Calculated properties

Crystal & Symmetry & Case & Theory & Remark & Average electron effective mass [m_e] \\
\hline
Li$_{12}$As$_{2}$BiP & Imm2 & -1.2% uniaxial strain along [010] & PBEsol+D3(BJ) & doubtful: the gap is so narrow that the bands may be inverted & 0.28 \\
InAsS & C2/m & - & PBEsol+D3(BJ) & - & 0.19 \\